Crystal  Space group  Case  Theory  Remark  Result
intermetallic PtAg₃  -  (112̄0) surface slab, roughly 8 Å in thickness, corresponding to a {110} face of the cubic parent  PBEsol  doubtful  DOS within ~0.2 eV of EF 0.411 states/eV per atom
hcp Ba  -  (0001) surface, d_slab = 10.7 Å  LDA  -  DOS within ~0.2 eV of EF 2.107 states/eV per atom
L12 Pd₃Ti  -  (311) surface, d_slab = 7.0 Å  r2SCAN  -  DOS within ~0.2 eV of EF 0.573 states/eV per atom
ordered IrIn₀.₅Ga₀.₅  P4/mmm  (110) surface, d_slab = 8.4 Å  r2SCAN  -  DOS within ~0.2 eV of EF 0.653 states/eV per atom
intermetallic Fe₃PtPd₂  Pmmm  (110) surface, d_slab = 6.5 Å  BEEF-vdW  -  DOS within ~0.2 eV of EF 0.878 states/eV per atom; maximum site-projected spin moment 3.070 Bohr magnetons
intermetallic PdAu₃Cu₂In₃  P6̄2m  (101̄0) surface, d_slab = 13.2 Å  r2SCAN  doubtful  DOS within ~0.2 eV of EF 0.303 states/eV per atom
PaO₂ (protactinium oxide)  Fm3̄m  (110) surface, d_slab = 5.7 Å  HSE06  -  DOS within ~0.2 eV of EF 0.594 states/eV per atom
intermetallic Ti₃Cu₂  I4/mmm  (110) surface, d_slab = 4.3 Å  PBEsol  -  DOS within ~0.2 eV of EF 0.997 states/eV per atom
intermetallic Ag₂CuIn₄  C2/m  (110) surface, d_slab = 4.1 Å  BEEF-vdW  doubtful  DOS within ~0.2 eV of EF 0.500 states/eV per atom
intermetallic Co₂Ag  P3̄m1  -  PBEsol+SOC  -  DOS within ~0.2 eV of EF 0.795 states/eV per atom; maximum site-projected spin moment 1.696 Bohr magnetons; largest magnitude of the atomic orbital moment μL 0.103 Bohr magnetons
TaV₂N (tantalum vanadium nitride)  C2/m  -  r2SCAN  -  DOS within ~0.2 eV of EF 0.507 states/eV per atom; average band velocity magnitude at EF 3.475 10⁵ m/s
Ti2Al5  C2/m  (100) surface, 17.0 Å film  HSE06  -  DOS within ~0.2 eV of EF 0.499 states/eV per atom
intermetallic Sc₃Ru₂Co  P4/mmm  -  vdW-DF3-opt1  -  DOS within ~0.2 eV of EF 0.717 states/eV per atom
intermetallic Pt₈In  I4/mmm  (100) surface, d_slab = 8.4 Å  PBEsol  -  DOS within ~0.2 eV of EF 1.285 states/eV per atom
intermetallic Au₃GaSn  P2₁/m  (010) surface, d_slab = 4.2 Å  HSE06  -  DOS within ~0.2 eV of EF 0.317 states/eV per atom
intermetallic WCr₂  -  (101̄0) surface slab, ≈8 Å thick, Cr → Fe substitution at the outermost Cr sites  PBEsol  -  DOS within ~0.2 eV of EF 1.390 states/eV per atom; spin polarization around the Fermi energy 4.93 %; maximum site-projected spin moment 2.278 Bohr magnetons
Y₃Cu₄Si₂ (yttrium copper silicide)  C2/m  -  HSE06  -  DOS within ~0.2 eV of EF 0.303 states/eV per atom
intermetallic NbRu₅  Cmmm  (100) surface, d_slab = 7.6 Å  r²SCAN+rVV10  doubtful: the average over energy may be far from the value at the Fermi level itself, and can even change the other way  DOS within ~0.2 eV of EF 1.343 states/eV per atom
intermetallic MgTi₂Pt₂  P4/mbm  -  optB88-vdW  -  DOS within ~0.2 eV of EF 0.582 states/eV per atom
Cr₄AuGaC₂ (chromium gold gallium carbide)  P6̄m2  (112̄0) surface, d_slab = 5.7 Å  r2SCAN  -  DOS within ~0.2 eV of EF 0.458 states/eV per atom; spin polarization around the Fermi energy 42.57 %; maximum site-projected spin moment 2.878 Bohr magnetons
LaCu₂P₂ (lanthanum copper phosphide)  I4/mmm  (100) surface, d_slab = 3.9 Å  LDA  -  DOS within ~0.2 eV of EF 0.457 states/eV per atom
intermetallic MnRuCoSn  F4̄3m  (110) surface, d_slab = 6.4 Å  PBEsol  -  DOS within ~0.2 eV of EF 1.066 states/eV per atom; spin polarization around the Fermi energy 3.51 %; maximum site-projected spin moment 3.471 Bohr magnetons
intermetallic Hf₅Fe₄Ga  P4/mmm  (101) surface, d_slab = 9.2 Å  r2SCAN  -  DOS within ~0.2 eV of EF 0.560 states/eV per atom; spin polarization around the Fermi energy 1.65 %; maximum site-projected spin moment 2.982 Bohr magnetons
intermetallic CrRh₈  I4/mmm  -  vdW-DF-C09  -  DOS within ~0.2 eV of EF 1.021 states/eV per atom